DFT results

formula	system	method	remark	result
clean TiN(100)	surface Ti atom (bonded to 5 N, and to C of the adsorbate; 0.1 Å above the adsorbate-free surface's top heavy atom) beside intact adsorbed pyridine, surface coverage 0.86 nm⁻²	PBEsol ΔSCF on r²SCAN+rVV10 geometries	its lab check passed, but had no case like this; its calibration, in a metal, may not carry over	Fermi-referenced Ti 2p3/2 XPS binding energy calibrated to a single measured peak 454.92 eV
clean (001)-oriented C54 TiSi2 surface	surface Ti atom (bonded to 8 Si, and to S of the adsorbate; level with the adsorbate-free surface's top heavy atom) beside intact adsorbed EtSH, surface coverage 0.64 nm⁻²	r²SCAN ΔSCF on r²SCAN+rVV10 geometries	its lab check passed, but had no case like this; the thin slab distorts; the surface is metastable, as it has a lower form; its calibration, in a metal, may not carry over	Fermi-referenced Ti 2p3/2 XPS binding energy calibrated to a single measured peak 453.86 eV
amorphous SiO2 between TiN(001) electrodes with 1.7 more O per nm²	Ti atom (bonded to 6 N at 2.10 to 2.14 Å; 4.2 Å into the electrode from the electrode's outer plane) in a stack	r²SCAN ΔSCF	atoms' shifts narrowly missed their lab check; one small model of the interface	XPS binding energy of Ti 2p3/2 with respect to the Fermi level, calibrated to a single experimental line 455.09 eV; Ti 2p chemical shift from the mean binding energy in the electrode interior -0.01 eV
monoclinic HfO2(010) sandwiched between TiN(001) electrodes	Ti atom (bonded to 1 H at 1.92 Å and 5 N at 2.01 to 2.14 Å; bonded to the added H; in the electrode's outer plane) at H on O's site (1.8 Å into the monoclinic HfO2(010) from the electrode's outer plane) in a stack	LAK ΔSCF on r²SCAN geometries	atoms' shifts narrowly missed their lab check; one small model of the interface; the stack has a lower, rebuilt form	XPS binding energy of Ti 2p3/2 with respect to the Fermi level, calibrated to a single experimental line 454.75 eV; ΔE_B(Ti 2p) relative to the electrode-interior average without the defect -0.22 eV
clean (0001) surface of ruthenium	Ti atom (in Cl3Ti; bonded to 3 Cl, and to Ru of the surface) of the adsorbed product of the step TiCl4 → TiCl3* + Cl*, surface coverage 0.99 nm⁻²	r²SCAN ΔSCF on r²SCAN+rVV10 geometries	its lab check passed, but had no case like this; its calibration, in a metal, may not carry over; the product may have lower forms; less sure for a transition metal in a compound	Fermi-referenced Ti 2p3/2 XPS binding energy calibrated to a single measured peak 454.61 eV
amorphous InGaZnO4 surface at a coverage of 6.9 OH per nm²	Ti atom (bonded to 4 N, and to O of the surface) of intact adsorbed Ti(NMe2)4, surface coverage 0.86 nm⁻²	HSE06 ΔSCF on r²SCAN+rVV10 geometries	its lab check passed, but had no case like this; one small patch, and a learned potential made the glass; the surface is metastable, as it has a lower form; its calibration, in a metal, may not carry over; less sure for a transition metal in a compound	Ti 2p3/2 BE (vs. E_vac of the adsorbate-free surface, one-point calibration to experiment) 460.76 eV
OH-terminated anatase TiO2(001) (4.7 terminal OH nm⁻²)	surface Ti atom (bonded to 4 O, and to 2 F of the adsorbate; 1.6 Å below the adsorbate-free surface's top heavy atom; one of 2 alike) beside reacted MoF6 (split into F5MoO (with O from the slab, on Ti) and F (on Ti)), surface coverage 0.78 nm⁻²	PBEsol ΔSCF on r²SCAN+rVV10 geometries	its lab check passed, but had no case like this; the real surface's full reconstruction is left out; its calibration, in a metal, may not carry over; other products may be lower; less sure for a transition metal in a compound	Ti 2p3/2 BE (vs. E_vac of the adsorbate-free surface, one-point calibration to experiment) 463.25 eV
clean (111) surface of rhodium	Ti atom (bonded to 4 F, and to Rh of the surface) of intact adsorbed TiF4, surface coverage 1.01 nm⁻²	RPBE ΔSCF on r²SCAN+rVV10 geometries	its lab check passed, but had no case like this; its calibration, in a metal, may not carry over; less sure for a transition metal in a compound	Fermi-referenced Ti 2p3/2 XPS binding energy calibrated to a single measured peak 455.90 eV
Mo(110), with half a layer of O in threefold hollows (2×1)	Ti atom (in Cl3Ti; bonded to 3 Cl, and to 2 O of the surface) of the adsorbed product of the step TiCl4 → TiCl3* + Cl*, coverage 0.89 per nm²	PBEsol ΔSCF on r²SCAN+rVV10 geometries	its lab check passed, but had no case like this; its calibration, in a metal, may not carry over; the product may have lower forms; less sure for a transition metal in a compound	Fermi-referenced Ti 2p3/2 XPS binding energy calibrated to a single measured peak 455.54 eV
TiN(001)/a-HfO2/a-SiO2/TiN(001) with 1.7 nm⁻² of excess O	Ti atom (bonded to 1 O at 1.85 Å and 5 N at 2.12 to 2.25 Å; in the electrode's outer plane against the amorphous SiO2) in a stack	r²SCAN ΔSCF	atoms' shifts narrowly missed their lab check; one small model of the interface	XPS binding energy of Ti 2p3/2 with respect to the Fermi level, calibrated to a single experimental line 455.99 eV; Ti 2p chemical shift from the mean binding energy in the electrode interior 0.86 eV
TiN(001)–amorphous ZrO2–TiN(001) junction with O added at an areal density of 5.2 nm⁻²	Ti atom (bonded to 6 N at 2.07 to 2.16 Å; 4.3 Å into the electrode from the electrode's outer plane) in a stack	r²SCAN ΔSCF	atoms' shifts narrowly missed their lab check; one small model of the interface	XPS binding energy of Ti 2p3/2 with respect to the Fermi level, calibrated to a single experimental line 455.08 eV; Ti 2p chemical shift from the mean binding energy in the electrode interior -0.01 eV
(001)-oriented monoclinic HfO2 between (001)-oriented Ti3AlC electrodes	Ti atom (bonded to 1 H at 2.03 Å, 2 C at 2.10 to 2.11 Å and 2 Al at 2.80 to 2.96 Å; bonded to the added H; 4.1 Å into the electrode from the electrode's outer plane) at interstitial H (4.1 Å into the electrode from the electrode's outer plane) in a stack	LAK ΔSCF on r²SCAN geometries	atoms' shifts narrowly missed their lab check; one small model of the interface; the stack's own moments are left out	XPS binding energy of Ti 2p3/2 with respect to the Fermi level, calibrated to a single experimental line 454.14 eV; ΔE_B(Ti 2p) relative to the electrode-interior average without the defect 0.03 eV
hydroxylated α-Al2O3(0001), with 15.3 bridging OH per nm²	Ti atom (bonded to 4 Cl, and to 3 O of the surface) of intact adsorbed TiCl4, coverage 0.73 per nm²	PBEsol ΔSCF on r²SCAN+rVV10 geometries	its lab check passed, but had no case like this; its calibration, in a metal, may not carry over; less sure, as electrons probably drifted into a level that the hole pulls down; less sure for a transition metal in a compound	Ti 2p3/2 BE (vs. E_vac of the adsorbate-free surface, one-point calibration to experiment) 461.62 eV